formula  space group  method  result  measured
TlAgSe  Pnma, #62  HSE06+D3  calculated Eg^dir 1.15 eV; density ρ 9.33 g/cm^3; formation energy with respect to competing phases -22 meV per atom  density 8.93 g/cm³ (TiNiSi type, X-ray diffraction)
Al2SiS  I-42d, #122  DFT-HSE06  calculated Eg^dir 2.14 eV  -
LaGaOSe2  Pca2_1, #29  DFT-HSE06  calculated Eg^dir 2.61 eV  -
Ba2AsCl  I4_1/amd, #141  HSEsol  calculated Eg^dir 1.07 eV; calculated band gap including spin-orbit coupling 1.00 eV; density ρ 4.54 g/cm^3; formation energy with respect to competing phases -17 meV per atom  -
MgSn2O5  Cmcm  DFT-HSE06  calculated Eg^dir 3.84 eV; calculated band gap including spin-orbit coupling 3.67 eV; density ρ 5.49 g/cm^3; formation energy with respect to competing phases 46 meV per atom  -
K3Ge3N5  P-1  DFT-HSE06  calculated Eg^dir 2.46 eV; calculated band gap including spin-orbit coupling 2.39 eV  -
KTlSiSe3  C2/m, #12  DFT-HSE06  calculated Eg^dir 2.74 eV  -
GdYV2O8  I-4m2, #119  r2SCAN+U  calculated Eg^dir 3.36 eV; calculated band gap including spin-orbit coupling 3.36 eV  -
Bi2NiO6  P312, #149  r2SCAN+U  calculated Eg^dir 1.14 eV; calculated band gap including spin-orbit coupling 0.16 eV  -
RhSbSe  P2_13, #198  DFT-HSE06  calculated Eg^dir 1.55 eV  -
SbO(PO4)  C2/c, #15  DFT-HSE06  calculated Eg^dir 4.84 eV  -
chalcopyrite-type CuPN2  -  DFT-HSE06  calculated Eg^dir 3.60 eV  -